| crystal | case | functional | remark | ΔH_298 with respect to the isolated reactants [kJ/mol] |
|---|---|---|---|---|
| product complex of the gas-phase abstraction Ru(CH2CHCHCH2)(PhEt) + OH → Ru(cyclo[C(CHCH3)CHCHCHCHCH])(CH2CHCHCH2) + H2O | doublet; PhEt: ethylbenzene | r2SCAN-D4//ωB97X-D3(BJ) | not checked against measurements | -148.1 |
| reactant complex of the gas-phase abstraction Cu(acac)2 + OH → Cu(CH3C(O)CHC(CH2)O)(acac) + H2O | triplet; acac: acetylacetonate | r2SCAN-D4//ωB97X-D3(BJ) | not checked against measurements | -65.4 |
| entrance-channel complex of the gas-phase MoCl5 + SiH(CH3)3 → MoHCl4 + SiCl(CH3)3 exchange reaction | multiplicity = 2 | ωB97M-V//ωB97X-D3(BJ) | not checked against measurements | -40.3 |
| product complex of the gas-phase reaction Al(CH3CH(CH3)O)(CH3)2 + Si(OCH3)(OSiH3)3 → Al(CH3CH(CH3)O)(CH3O)(CH3) + Si(CH3)(OSiH3)3 | singlet; second reactant: a molecular model of a methoxy group; surface modeled: silica | PW6B95-D3(BJ)//ωB97X-D3(BJ) | not checked against measurements | -143.4 |